Calculated properties

Task: estimate the GGA-PBEsol result for Te substituting for S in Hf2Si2SeS (P4mm) (1 in 4) (remark: doubtful: it includes the strain energy of another functional's geometry).
Answer: substitution energy 2.55 eV

Q: What does GGA-PBE give for Zn substituting for Ga in GaAlSb2 (R3m) (1 in 7)?
A: The substitution energy is 0.51 eV.

Task: estimate the PET-MAD-S 1.6 (machine-learned potential) result for a substitutional Bi impurity at the Sn site (BiSn) (site 1 of 3) in Sn3GeO8 (#47) (1/6 substitution).
Answer: substitution energy 3.32 eV

Q: What does LDA give for a substitutional As impurity at the Si site (AsSi) in SiGe (#166) (1/14 substitution)?
A: The substitution energy is 0.49 eV.

Q: What does r²SCAN give for a substitutional Bi impurity at the Se site (BiSe) (site 1 of 3) in a sheet of PdTa2S3Se3 (1/9 substitution)?
A: The substitution energy is 1.53 eV.

Q: What does GGA-PBE give for a substitutional Cu impurity at the Ru site (CuRu) in B20 RuSi (1/32 substitution)?
A: The substitution energy is 1.13 eV.

Q: What does GGA-PBEsol give for a substitutional Ga impurity at the In site (GaIn) in ScInZr2N4 (#160) (1/4 substitution)?
A: The substitution energy is -0.41 eV.

Q: What does r²SCAN give for a substitutional vanadium impurity at the Ge site (5-fold site) in GeO2 (#12) (1/12 substitution) (remark: doubtful: it includes the strain energy of another functional's geometry)?
A: The substitution energy is -2.99 eV.